Simulation summary

At the band alignment (HSE06, as a correction to r2SCAN) level, wurtzite BeTe(10-10) surface (against: CdTe) shows a conduction-band discontinuity ΔEC with respect to CdTe (HSE06 hybrid functional) of 1.58 eV, a HSE06 hole injection barrier from CdTe of -0.18 eV and a barrier height min(Φe, Φh) from CdTe at the HSE06 level of -0.18 eV.